Calculated properties

Calculations on RhAl(110)/α-quartz SiO2(0001) CSL heterointerface (O-terminated SiO2) with interstitial B (minimum-energy site, areal solute density 1/1.25 nm⁻², commensurate 10:6 surface cells, θ = 0°, ε(SiO2) = 0.9%, -1.1%) with DFT-r2SCAN (remark: an idealized interface, with no sites tried inside the SiO2; the partner has distorted; a lower structure may exist) yield an atoms-in-molecules (AIM) charge of the B solute atom of 1.55 e and a Voronoi volume V_V of solute B of 10.4 Å³.